DFT results

WSe$_{2}$ monolayer on a polar single-layer CuBiP$_{2}$Se$_{6}$ substrate, 2×2-on-1×1 heterostructure, misfit strain in the polar layer, its Cu side in contact, its dipole directed toward WSe$_{2}$ by HSE06 on r2SCAN+rVV10 geometries (remark: not checked against measurements) → valence band edge of WSe2 relative to the vacuum below the polar layer -5.801 eV, conduction band offset (WSe2's edge minus the polar layer's) 0.329 eV, conduction band edge of WSe2 relative to the vacuum below the polar layer -3.768 eV